Simulation summary

According to r²SCAN+rVV10, BEt3 adsorbed on α-cristobalite SiO2(101) with 4.9 single silanols per nm² (not dissociated, surface concentration 0.61E14 cm-2) has a minimum nonbonded B(ads)···O(surf) distance of 2.23 Å and a largest-magnitude change in B-C bond length on adsorption (signed) of 0.022 Å.